DFT results

Formula	System	Method	Shortest Ag-Ir distance from the solute [Å]	Bader charge of the Ag solute [e]	Voronoi volume of the Ag solute [Å³]
Ag at the Σ11 (113)[1-10] symmetric tilt grain boundary in fcc Ir	most stable site, one solute atom per 0.86 nm²	r2SCAN	2.77	0.21	15.7